Task: estimate the r2SCAN+U result for LiMnPO4 [Pnma].
Answer: energy of formation -2.5 eV/atom

Task: estimate the DFT-r2SCAN result for NaAgBi [P-6m2].
Answer: energy of formation -0.2 eV/atom